formula & symmetry & case & method & remark & residual resistivity [μΩ cm] & residual resistivity per defect concentration [μΩ cm per % of sites] \\
\hline
Rh & Fm-3m & randomly placed interstitial H atoms, 2.9 per 100 lattice sites, atoms at rest, averaged over directions & PBEsol + Kubo-Greenwood & not checked against measurements; the extrapolation to zero broadening is over 20% unsure; unreliable and perhaps mostly an artifact, as the method gives even the perfect crystal a sizable resistivity & 0.86 & 0.30 \\